At the r2SCAN+rVV10 level, Au₃Zn in P6₃/mmc shows a ΔEf of -0.12 eV/atom.
At the SevenNet-l3i5 (machine-learned potential) level, Al₃CuMo₄ in P3m1 shows a ΔEf of 0.06 eV/atom.
According to r²SCAN, InS₅ScTe in P1 has a ΔEf of -0.81 eV/atom.
At the HSE level, Al₂CuNi in P6̄m2 shows a ΔEf of -0.34 eV/atom.
At the r2SCAN+rVV10 level, AsLi₂O₄Tl in I4̄2m (remark: doubtful: it includes the strain energy of another functional's geometry) shows a ΔEf of -1.73 eV/atom.
According to r2SCAN+SOC, Al₆NbV in P4/mmm has a ΔEf of -0.41 eV/atom.
According to GGA-PBEsol, wolframite-type indium tantalate has a ΔEf of -2.41 eV/atom.
According to SCAN, disodium cyanamide in C2/m (remark: doubtful: it includes the strain energy of another functional's geometry) has a ΔEf of -0.59 eV/atom.
At the LDA level, As₄CdGaInSn in I4̄ shows a ΔEf of -0.17 eV/atom.
According to MACE-MPA-0 (machine-learned potential), Mg₄P₆SSb₁₂ in I4̄3m has a ΔEf of 0.14 eV/atom.
At the MACE-MPA-0 (machine-learned potential) level, CuInSb in P4/nmm shows a ΔEf of 0.06 eV/atom.
At the GGA-PBEsol level, CuYIn in P63/mmc shows a ΔEf of -0.40 eV/atom.